{"compound": "amorphous SiO₂ surface carrying 4.1 × 10¹⁴ OH/cm²", "system": "band of the O-H stretch of OH bonded to Si (2 modes per cell) at the reacting site before the step O-H* + SiH2I2 → O-SiH2I* + HI, lateral cell size 1.5 nm²", "method": "GGA-PBEsol", "remark": "not checked against measurements; one small patch, and a learned potential made the glass; rough, from few k-points", "sum of the two in-plane components of the infrared intensity per cell [km/mol]": 160}
{"compound": "H-passivated Si(100)-2×1 surface made up of H–Si–Si–H dimers", "system": "band of the bend of SiH bonded to three Si (2 modes per cell) at the reacting site before the step Si-H* + HfCl4 → Si-Cl* + HfHCl3, lateral cell size 1.2 nm²", "method": "r2SCAN+rVV10", "remark": "not checked against measurements; this method's intensities are noisy on Si and Ge, and weak ones by twofold or more", "surface-normal component of the infrared intensity per cell [km/mol]": 0.9}